When a (0 1 0) slab of GeO6Te2 [#14] (film thickness 6.9 Å) is calculated with PBEsol, the mean nearest-neighbour (NN) spacing is 1.907 Å, the film thickness t from the outermost nuclear positions is 4.894 Å and the minimum interatomic distance is 1.829 Å.
When the (100) surface of PdNiSi2 [P21] (9.0 Å film) is calculated with PBEsol, the mean nearest-neighbour (NN) spacing is 2.351 Å, the film thickness t from the outermost nuclear positions is 8.072 Å and the minimum interatomic distance is 2.308 Å.
We ran PBE on a (11-20) slab of Pb3SSeTe [#156] (film thickness 8.9 Å) and found that its mean nearest-neighbour (NN) spacing is 2.855 Å, its film thickness t from the outermost nuclear positions is 7.224 Å and its minimum interatomic distance is 2.753 Å.
We ran r²SCAN+D3(BJ) on a sheet of TaWS4 [Pm] (2 layers) and found that its mean nearest-neighbour (NN) spacing is 2.421 Å, its vertical height h between the lowest and highest atoms is 9.212 Å and its average spacing between adjacent layers is 6.086 Å.
We ran PBEsol on a (10-10) slab of wurtzite AlP [#186] (film thickness 13.4 Å) and found that its mean nearest-neighbour (NN) spacing is 2.334 Å, its film thickness t from the outermost nuclear positions is 11.57 Å and its minimum interatomic distance is 2.255 Å.
We ran PBE on a (1 0 0) slab of Al5Zn2 [#12] (film thickness 9.4 Å) and found that its mean nearest-neighbour (NN) spacing is 2.738 Å, its film thickness t from the outermost nuclear positions is 8.581 Å and its minimum interatomic distance is 2.692 Å.
When a (100) film of AlCo (thickness ≈ 8 Å, indices referred to the ordered cell, Ge substituted for the outermost Al) is calculated with PBE, the mean nearest-neighbour (NN) spacing is 2.440 Å, the vertical height h between the lowest and highest atoms is 6.860 Å and the minimum distance d_min from a substitution site to any atom in the rest of the slab is 2.456 Å.
When a sheet of CdI2-type HfS2 (number of layers: 2) is calculated with r²SCAN+D3(BJ), the mean nearest-neighbour (NN) spacing is 2.536 Å, the vertical height h between the lowest and highest atoms is 8.766 Å and the average spacing between adjacent layers is 5.898 Å.